First-principles data

According to r2SCAN ΔSCF, a Ga atom (neighbours O at 1.81, 1.83, 1.86 and 1.87 Å; nearest metal Ga at 3.02 Å; 2.45 Å from the defect) at interstitial H (charge +1; as a hydroxyl; nearest metals Ga at 2.4 Å, Ga at 2.5 Å, Ga at 2.6 Å, Ga at 3.0 Å and Ga at 3.4 Å) in amorphous In-Ga mixed oxide with a molar In-to-Ga ratio of 1:5 (remark: not checked against measurements; a learned potential made the glass; without the cell's charged background, about 0.2 eV higher per unit of positive charge) has a Ga 2p BE shift vs. mean Ga BE of the defect-free film of 0.17 eV. At the B2GP-PLYP-D3(BJ)//ωB97X-D3(BJ) level, the gas-phase ion-pair formation e⁻ + Co(CO)2(NO)(PMe3) → Co(CO)(NO)(PMe3)⁻ + CO⁺ + e⁻ (remark: not checked against measurements) shows a thermochemical threshold Eth(0 K) of 15.05 eV. According to r2SCAN, an As_O center in ordered Hf₀.₅Zr₀.₅O₂ [P-1, No. 2] (ordered alloy, 2i site coordinated by 1 Hf, 2 Zr and 1 O, mean distance 2.20 Å) has a nearest-neighbour As–O distance, charge state +2 of 1.98 Å and an off-center distance of the As dopant, charge state +2 of 1.95 Å. According to collision-limit rate theory on PBE0-D3(BJ)//ωB97X-D3(BJ), the gas-phase protolysis Ga(OH)F2 + H2O → Ga(OH)2F + HF (remark: the same calculation in ωB97M-V missed its lab check on rates; no saddle was found, and the real rate may be far lower) has a log10 rate constant (upper bound, cm3 molecule-1 s-1, 100 °C, high-P limit) of -12.7, a log10 rate constant (upper bound, cm3 molecule-1 s-1, 200 °C, high-P limit) of -12.0, a log10 rate constant (upper bound, cm3 molecule-1 s-1, 300 °C, high-P limit) of -11.6 and a log10 rate constant (upper bound, cm3 molecule-1 s-1, 400 °C, high-P limit) of -11.3. According to HSE06 on r2SCAN geometries, a Zn atom (bonded to 6 O; to 5 O without the defect; 3.63 Å from the defect) at an O vacancy with one H 3.4 Å away (charge -1; as H on metal; the missing O was bonded to 3 In and 1 Zn; the metals nearest to the vacant site are Zn at 1.6 Å, In at 1.9 Å, In at 1.9 Å, In at 2.8 Å and In at 3.4 Å) in amorphous In-Zn mixed oxide with a molar In-to-Zn ratio of 1:1 (remark: such values missed their lab check; a learned potential made the glass; it may ionize in a larger cell; metals trap two of the electrons, and in HSE06 such forms are almost never as stable as charge +1) has a ⁶⁷Zn quadrupole coupling C_Q (eQV_zz/h) of 24.0 MHz. According to HISS, a Te_Si-Sb_Si pair in Si-I (total magnetic moment 0 μB for q = +3 and 1 μB for q = +2) (remark: the pair isn't bound at some charges; this method missed its lab check) has a triple donor level (3+/2+) above Ev of 0.23 eV and a triple donor level (3+/2+) below Ec of 1.19 eV. At the r2SCAN+rVV10 level, Al/Ti(0001) (single adatom, 1.5% biaxial tensile strain) (remark: not checked against measurements) shows an activation energy for adatom hopping along the easiest direction of 0.008 eV. At the RPBE ΔSCF on r2SCAN+rVV10 geometries level, a surface Ti atom (bonded to 8 Si, and to P of the adsorbate; 0.1 Å below the adsorbate-free surface's top heavy atom) beside intact adsorbed PCl3 on pristine (001) facet of C54-type TiSi₂ (adsorbed at a surface density of 0.64 × 10¹⁴ per cm²) (remark: its lab check passed, but had no case like this; the thin slab distorts; the surface is metastable, as it has a lower form; its calibration, in a metal, may not carry over; at best metastable, as a reacted form is lower) shows a Ti 2p3/2 core-level binding energy relative to EF (calibrated against one experimental peak) of 453.45 eV. According to PBEsol ΔSCF on r2SCAN+rVV10 geometries, a W atom (in CH3F4W; bonded to 4 F and C, and to O of the surface) of the adsorbed product of the step O-WF5* + AlMe3 → O-WMeF4* + AlMe2F (earlier: WF6 binds at O-H and loses F as HF) on (101) surface of α-cristobalite SiO₂ with a single-silanol density of 4.9 nm⁻² (adsorbed at a surface density of 0.61 × 10¹⁴ per cm²) (remark: not checked against measurements; the product may have lower forms; less sure, as electrons probably drifted into a level that the hole pulls down; less sure for a transition metal in a compound) has a W 4f7/2 BE shift from W with 6 bonded F neighbors in WF₆ vapor of -2.66 eV. According to PBE0-D3(BJ)//ωB97X-D3(BJ), gaseous AsH(OiPr)2 (name: diisopropoxyarsine) (remark: not checked against measurements) has a vertical ionization potential of 9.29 eV, an adiabatic ionization energy of 8.40 eV, an adiabatic electron affinity Eea of 0.16 eV and an E(neutral) − E(anion) at the anion's equilibrium geometry of 2.14 eV. According to rev-vdW-DF2, AlH3(N(CH3)3) adsorbed on Al-terminated Al3Ti(110) precovered with 7.1 CH3 per nm² (1.4 nm² cell) (remark: an adsorbed state may be short-lived; the layer has a lower arrangement that the search missed; the search may have missed a lower arrangement of the layer; the layer is metastable) has a shortest Al_ads–Al_surf distance of 2.68 Å, a d_min(Al–Ti), adsorbate Al to surface Ti of 2.87 Å, a d_min(H–Ti), adsorbate H to surface Ti of 1.89 Å, a d_min(H–Al), adsorbate H to surface Al of 1.72 Å, a length of the Al–N bond in the adsorbed state of 2.13 Å and a r_max(C–N), adsorbate-internal bonds of 1.49 Å. According to G0W0@ωB97X-D3(BJ)//ωB97X-D3(BJ), gaseous TaF(NH2) (name: amidofluorotantalum) (remark: not checked against measurements; a ground state's spin is unsure) has a binding energy of the occupied level numbered 1 from the HOMO, degenerate sets counted once of 7.1 eV, a binding energy of the occupied level numbered 2 from the HOMO, degenerate sets counted once of 7.7 eV, a binding energy of the occupied level numbered 3 from the HOMO, degenerate sets counted once of 7.8 eV, a binding energy of the occupied level numbered 4 from the HOMO, degenerate sets counted once of 11.0 eV, a binding energy of the occupied level numbered 5 from the HOMO, degenerate sets counted once of 13.9 eV and a binding energy of the occupied level numbered 6 from the HOMO, degenerate sets counted once of 15.0 eV. At the r2SCAN+rVV10 level, t-Hf₀.₂₅Zr₀.₇₅O₂:Ga (P42/nmc) with 12.5% Ga on the cation sublattice and 3.12% charge-compensating V_O on the O sublattice (zero external stress, random alloy modelled by one Zr₂₁Hf₇Ga₄O₆₂ SQS) (remark: not checked against measurements; the tetragonal cell is distorted, and is tetragonal only on average) shows a Hill-averaged bulk modulus of 205 GPa and a shear modulus G (VRH) of 83 GPa. At the RPBE//r2SCAN+rVV10 level, the etch step CH3Cl(g) → CH3 (on 1 Ir) + Cl (on 3 Ir) (CH3Cl breaking its C-Cl bond) on bare Ir(111) (1.02 nm² cell) (remark: not checked against measurements; a lower path may exist) shows an activation energy from the adsorbed state of 1.38 eV, a transition-state energy relative to the separated reactants of 1.58 eV, a reverse activation energy of 1.98 eV and a maximum energy climb along the reaction path, from any state to a later one of 1.58 eV. According to r2SCAN+rVV10, O-deficient, Tm-doped monoclinic ZrO₂ (P21/c), 6.25% of cation sites holding Tm and 1.56% of O sites empty for charge neutrality (zero external stress, random alloy modelled by one Zr₃₀Tm₂O₆₃ SQS) has a lattice angle β of 99.1 ° and an average volume per cation of 35.31 Å³. According to HSE06 on r2SCAN+rVV10 geometries, the AbA–BcB stacking of bilayer MoSSe with its Se-Mo-S sheets in Se-to-Se contact (biaxial strain of +2%, stacking sequence read from the bottom up, capital letters denote anions) (remark: not checked against measurements) has a valence band splitting at the K point (top two bands) of 47 meV and a mean on-site electrostatic potential of the top layer with respect to that of the bottom layer of -39.9 mV.